Computed values

Q: What does BEEF-vdW give for T′-phase CuNd2O4 (remark: the same as without the splitting, since it is a metal in BEEF-vdW)?
A: The ω_max(Γ) with LO-TO splitting is 483 1/cm.

Task: estimate the r²SCAN+rVV10 result for Al2MgO4 spinel.
Answer: ω_max(Γ) with LO-TO splitting 860 1/cm

Task: estimate the AM05 result for TeYb [#225] (remark: the same as without the splitting, since it is a metal in AM05).
Answer: ω_max(Γ) with LO-TO splitting 123 1/cm
When it is measured, the zone-centre LO phonon is 145 cm⁻¹ (IR).

Task: estimate the BLYP result for hexagonal close-packed Zn (remark: it relaxed far from the starting structure; the same as without the splitting, since it has no polar mode).
Answer: ω_max(Γ) with LO-TO splitting 69.0 1/cm